DFT results

Q: What does r²SCAN give for hexagonal intermetallic Zr2Cu3Al (No. 194)?
A: The saturation magnetization is 0.29 T and the DOS spin polarization at EF is 26 %.